Ti<sub>2</sub>Nb<sub>2</sub>CN<sub>3</sub> (P4/mmm, No. 123) by optB88-vdW → density of states within about 0.4 eV of the Fermi level 0.449 states/eV per atom
Ba3LaTe4 (Cmmm), Ca substituting for Ba (site 1 of 2), 1 in 12 by HSE06 hybrid DFT → substitution energy 0.98 eV
Cu<sub>4</sub>CoSi<sub>2</sub>S<sub>7</sub> (C2, No. 5) by r2SCAN+rVV10 (remark: not the ground state; doubtful: it includes the strain energy of another functional's geometry) → formation energy -0.62 eV/atom
Al4Te5S (Cm) by OFR2 → mean electron effective mass 0.38 m_e
Nb<sub>2</sub>Fe (I4/mcm, No. 140) by DFT (PBEsol) → lowest optical phonon at the zone centre (negative if imaginary) 113.3 cm⁻¹
ordered RbCl<sub>0.8</sub>I<sub>0.2</sub>(100) slab (C2/m, No. 12), film thickness 13.7 Å by HSE12 → electron affinity 0.89 eV
Ca<sub>2</sub>Au<sub>3</sub>Zn<sub>6</sub> (P31m, No. 157), neutral calcium-site vacancy, 33-site supercell by SOGGA → density of states within about 0.4 eV of the Fermi level 0.411 states/eV per atom
PtSeTe (P3m1, No. 156), neutral selenium antisite on the platinum site (site 2 of 5), 45-site supercell by rVV10 → density of states within about 0.4 eV of the Fermi level 0.375 states/eV per atom
Ag<sub>2</sub>AsSe<sub>3</sub>(010) slab (Imm2, No. 44), film thickness 12.0 Å by r2SCAN+D4 (remark: doubtful) → work function 5.39 eV
Nb<sub>2</sub>Sb<sub>12</sub>Te<sub>21</sub> (R-3, No. 148), distant dopant pair by DFT (PBEsol) (remark: doubtful: it includes the strain energy of another functional's geometry) → interaction energy of the pair (negative for attraction) 0.082 eV
ZrAuGa (P-6m2, No. 187) by PET-MAD-S 1.6 (machine-learned potential) → volume 18.6 Å³/atom
CuAl<sub>2</sub>Se<sub>4</sub> (I-42m, No. 121) by SOGGA → formation energy -0.54 eV/atom